First-principles data

| compound | system | method | remark | result |
|---|---|---|---|---|
| subsurface B_i in Ta(110) | B in its lowest-energy position at 2.15–4.3 Å depth, 1.6 atoms nm⁻² | BEEF-vdW on rescaled rev-vdW-DF2 geometries | the same calculation in rev-vdW-DF2 missed its lab check on pure metals | absorption energy (B taken from gaseous BH3 minus 3/2 H2, negative if exothermic) -0.84 eV; energy relative to B on the surface 0.13 eV |
| subsurface C_i in Ru(0001) | C in its lowest-energy position at depths up to 2.15 Å, 1.7 atoms nm⁻² | RPBE on rescaled rev-vdW-DF2 geometries | the same calculation in rev-vdW-DF2 missed its lab check on pure metals | absorption energy (C taken from gaseous CH4 minus 2 H2, negative if exothermic) 2.64 eV; energy relative to C on the surface 1.21 eV |
| subsurface O_i in Ir(111) | O in its lowest-energy position at 2.15–4.3 Å depth, 1.7 atoms nm⁻² | RPBE on rescaled rev-vdW-DF2 geometries | the same calculation in rev-vdW-DF2 missed its lab check on pure metals | absorption energy (O taken from gaseous H2O minus H2, negative if exothermic) 4.91 eV; energy relative to O on the surface 4.10 eV |
| interstitial hydrogen just below the silicon-terminated (111) surface of CoSi₂ | H in its lowest-energy position at 2.58–5.16 Å depth, 2.0 atoms nm⁻² | r²SCAN+rVV10 on rescaled rev-vdW-DF2 geometries | the same calculation in rev-vdW-DF2 missed its lab check on pure metals; the thin clean slab is slightly more stable with its upper planes slid | absorption energy (H taken from gaseous ½ H2, negative if exothermic) 0.87 eV; energy relative to H on the surface 1.40 eV |
| Si-terminated tetragonal MoSi₂(112) with subsurface interstitial N | N in its lowest-energy position at depths up to 2.15 Å, 1.2 atoms nm⁻² | RPBE on rescaled rev-vdW-DF2 geometries | the same calculation in rev-vdW-DF2 missed its lab check on pure metals | absorption energy (N taken from gaseous NH3 minus 3/2 H2, negative if exothermic) 2.26 eV; energy relative to N on the surface 1.98 eV |
| subsurface P_i beneath Al/Sc-terminated Al₃Sc(111) | P in its lowest-energy position at depths up to 2.15 Å, 1.1 atoms nm⁻² | rev-vdW-DF2 | this method missed its lab check on pure metals; a host atom moved far off its site; metastable, as a structure with a displaced host atom lies over 1 eV lower | absorption energy (P taken from gaseous PH3 minus 3/2 H2, negative if exothermic) 0.14 eV; energy relative to P on the surface 1.50 eV |
| subsurface interstitial F under the Al-terminated γ-TiAl(110) surface | indices of the four-atom cell, 1.5 F atoms/nm², most stable site 2.15 to 5 Å deep | BEEF-vdW on rescaled rev-vdW-DF2 geometries | the same calculation in rev-vdW-DF2 missed its lab check on pure metals | absorption energy (F taken from gaseous HF minus ½ H2, negative if exothermic) 1.08 eV; energy relative to F on the surface 2.63 eV |
| subsurface C_i in Rh(110) | C in its lowest-energy position at depths up to 2.15 Å, 1.6 atoms nm⁻² | BEEF-vdW on rescaled rev-vdW-DF2 geometries | the same calculation in rev-vdW-DF2 missed its lab check on pure metals | absorption energy (C taken from gaseous CH4 minus 2 H2, negative if exothermic) 1.78 eV; energy relative to C on the surface 0.50 eV |